First-principles data

At the DFT-r2SCAN level, Zr2Ni2AlSb [I-42d] shows a mean atomic volume of 18.2 Å3/atom.
According to DFT-PBEsol, Al3GaGeSb2Te [Cm, No. 8] has a mean atomic volume of 27.8 Å3/atom.
According to r2SCAN+D3(BJ), HfTa2N [P4/nmm, No. 129] has a mean atomic volume of 14.9 Å3/atom.
According to DFT-HSE06, KRb3Sr4As4 [I4mm, No. 107] has a mean atomic volume of 39.5 Å3/atom.
At the r2SCAN+D3(BJ) level, LuHAt2 [P63/mmc] (at 1 GPa) shows a mean atomic volume of 26.3 Å3/atom.
At the PET-OMat-S (machine-learned potential) level, Ga2BiSbS4 [P2, No. 3] shows a mean atomic volume of 22.9 Å3/atom.
At the PET-MAD-S 1.6 (machine-learned potential) level, HgZn4STe4 [R3m, No. 160] (uniaxial [1-100] strain of +1%) shows a mean atomic volume of 28.1 Å3/atom.
At the DFT-PBEsol level, ScTi2PdN [I4/mcm, No. 140] shows a mean atomic volume of 14.2 Å3/atom.
At the SOGGA level, Ti5Te [C2/m, No. 12] shows a mean atomic volume of 17.0 Å3/atom.
According to DFT-PBEsol, Na2PbCdCl6 [R3, No. 146] (uniaxial [1-100] strain of +0.5%) has a mean atomic volume of 26.3 Å3/atom.
At the DFT (LDA) level, SrMgSi [Pnma] shows a mean atomic volume of 23.8 Å3/atom.
At the PET-OMat-S (machine-learned potential) level, Sr3In2As4 [C2/m, No. 12] shows a mean atomic volume of 31.2 Å3/atom.